Simulation summary

r2SCAN gives an O atom (bonded to 2 Ga and 1 Zn; 3.82 Å from the defect) at an O vacancy (charge 0; the missing O was bonded to 2 Ga and 1 Zn; nearest metals Ga at 1.6 Å, Ga at 1.6 Å, Zn at 2.0 Å, Zn at 3.8 Å and In at 3.8 Å) in amorphous InGaZnO4 (remark: such values missed their lab check; a learned potential made the glass) a quadrupole coupling C_Q of ¹⁷O of 4.16 MHz and a field-gradient asymmetry η of 0.81.